Calculated properties

Task: estimate the rev-vdW-DF2 result for SiH₂Cl on MnP-type RhSi(011) (axes b < a < c), Si termination, precovered with 20.2 Rh per nm² (1.58 nm² cell) (remark: this method missed its lab check on clean surfaces; a bond is so stretched that an adsorbate may be little more than its pieces; an adsorbed state may be short-lived).
Answer: E_form (ref. SiH₄(g), HCl(g), H₂(g)) -3.55 eV

Q: What does optB88-vdW//rev-vdW-DF2 give for HCOO adsorbed on Ru(0001) precovered with 5.9 CH3 per nm² (1.02 nm² cell) (remark: the same calculation in rev-vdW-DF2 missed its lab check on clean surfaces)?
A: The E_form (ref. H₂O(g), CH₄(g), H₂(g)) is 0.22 eV and the coverage-induced change in adsorption energy from the clean surface (positive if weaker) is -0.32 eV.

Task: estimate the HISS result for Ga vacancy near the pseudomorphic Al₀.₂₅Ga₀.₇₅N/GaN(0001) interface (4.2 Å into the Al0.25Ga0.75N from interface 1, the Ga face, (0001), of GaN against Al0.25Ga0.75N, at a site bonded to 4 N, Fermi level at the VBM of GaN, against α-Ga) (remark: one site in one model; the defect moves or rebonds away from this site; not converged with the cell's size; a hybrid's energy for a metal is a doubtful reference; not checked against measurements).
Answer: ΔH_f (q = +4) 4.38 eV and ΔH_f (q = +3) 4.90 eV

Task: estimate the HISS result for interstitial fluorine in low-density amorphous InGaZnO₄ (4.75 g/cm³) (at a site where it rests at charge -1 as a fluoride ion, with F bonded to In at 2.14 Å, In at 2.22 Å, Fermi level at the conduction band minimum, against ½F2) (remark: a learned potential made the glass; not checked against measurements; one site in one model).
Answer: charged-state formation energy (q = -1) -3.70 eV